Computed values

beta-YbBO<sub>3</sub> / r²SCAN (remark: the magnetic order is undecided) / magnetic moment 0.20 μB per atom